rhombohedral In$_2$Ga$_5$As$_7$ (R3m, rhombohedral) was studied in PBEsol, where its ΔH$_f$ equals -0.26 eV per atom.

MgSn4Se5 (R-3m) (-0.5% biaxial strain in the (0001) plane) was studied in r²SCAN, where its mean density of states in a window of roughly ±0.2 eV centred on E$_F$ equals 0.028 states/eV per atom, its strain energy equals 0.349 meV per atom and its mean in-plane stress (negative in compression) equals -0.418 GPa.

tetragonal HfTiN$_2$S (I4mm, tetragonal) (+0.5% biaxial strain in the (001) plane) was studied in PBEsol (remark: without LO-TO splitting), where its highest phonon wavenumber at q = 0 (without LO–TO splitting) equals 667 cm-1.

rhombohedral LiInO$_2$ (R3m, rhombohedral) was studied in TM, where its cell volume per atom equals 11.5 Å³ per atom.

tetragonal Ti$_3$ReNi$_2$ (P4/mmm, tetragonal) (+1.5% uniaxial strain along [100]) was studied in r²SCAN, where its minimum optical phonon frequency ω$_{min}$ at the Γ point (imaginary modes negative) equals 98.36 cm-1.

Within r²SCAN, Sc4HfRu (P4/mmm) is found to have a phonon-limited in-plane resistivity ρ$_{ab}$ at 300 K of 76.44 uOhm cm, a phonon resistivity ρ$_{ph}$ parallel to c at T = 300 K of 157.3 uOhm cm, a λ$_{ep}$ of 0.620 and an average distance an electron travels between collisions at 300 K of 2.896 nm.

Within PBEsol+D3, monoclinic InAlBP$_3$ (Cm, monoclinic) (+1.2% uniaxial strain along [010]) is found to have a cell volume per atom of 18.5 Å³ per atom.

tetragonal MoRh$_3$Al$_2$ (P4/mmm, tetragonal) was studied in PBEsol, where its B$_0$ equals 240 GPa.

tetragonal Fe$_4$HfSi$_3$ (P4/mmm, tetragonal) was studied in PBEsol, where its mean density of states in a window of roughly ±0.2 eV centred on E$_F$ equals 0.352 states/eV per atom, its polycrystalline shear modulus in the Voigt-Reuss-Hill approximation equals 128.4 GPa, its Hill-averaged Young's modulus equals 327.6 GPa, its single-crystal elastic constant C11 equals 409.0 GPa, its single-crystal elastic constant C12 equals 161.5 GPa and its single-crystal elastic constant C13 equals 163.0 GPa.

orthorhombic BaCd$_2$AgZn (Fmm2, orthorhombic) was studied in PBEsol, where its unit-cell edge length a equals 6.423 Å, its b-axis lattice constant equals 6.434 Å, its cell parameter along the c axis equals 11.89 Å, its calculated density equals 7.238 g/cm³, its mean NN distance equals 2.854 Å and its mean interatomic distance between barium and its 16 nearest neighbouring atoms equals 3.608 Å.

rhombohedral Al$_7$As$_5$Sb$_2$ (R3m, rhombohedral) (at 3 GPa) was studied in PBEsol (remark: without LO-TO splitting), where its highest phonon wavenumber at q = 0 (without LO–TO splitting) equals 394 cm-1.

Within r²SCAN, orthorhombic MoPtNi$_2$ (Pmm2, orthorhombic) is found to have a mean density of states in a window of roughly ±0.2 eV centred on E$_F$ of 0.768 states/eV per atom, a Fermi velocity averaged over the Fermi surface of 3.730 10⁵ m/s, an orientationally averaged unscreened plasma frequency of 5.252 eV, a ρ$_{0λ}$ averaged over transport directions of 8.411 10⁻¹⁶ Ω m² and an energy relative to the I-4m2 phase of 58.34 meV per atom.

Within HSE06, In2Al2PAs3 (R3m) (+2.25% shear strain between [1-100] and [11-20]) is found to have a mean NN distance of 2.492 Å, a distance from arsenic to the closest atom in its first coordination shell of 2.447 Å and a distance from arsenic to the furthest atom in its first coordination sphere of 2.647 Å.

Within PBEsol, trigonal Ag$_2$AlGaO$_4$ (P-3m1, trigonal) (1 + 1 superlattice) is found to have a polycrystalline shear modulus in the Voigt-Reuss-Hill approximation of 55.73 GPa, a Hill-averaged Young's modulus of 150.1 GPa, a highest zone-center phonon frequency of the computed cell of 722.1 cm-1 and a VRH Poisson's ratio of 0.347.

orthorhombic Hf$_2$NbRh$_6$Zn$_3$ (Immm, orthorhombic) (-2.25% uniaxial strain along [010]) was studied in MGGAC, where its mean density of states in a window of roughly ±0.4 eV centred on E$_F$ equals 0.426 states/eV per atom.

Within PET-OMAD-S (machine-learned potential), monoclinic WNb$_4$ (C2/m, monoclinic) is found to have a ΔH$_f$ of 0.00 eV per atom.